Mg2TeSe (P-4m2)
functional: PBE
mean electronic relative permittivity: 5.145
long-wavelength refractive index (mean over directions): 2.268

PdNiSi2 (Pmn21), (010) surface, 5.3 Å film
functional: LDA
mean distance to the nearest neighbour: 2.310 Å
distance between the film's outermost nuclei: 4.223 Å
shortest distance between two atoms: 2.249 Å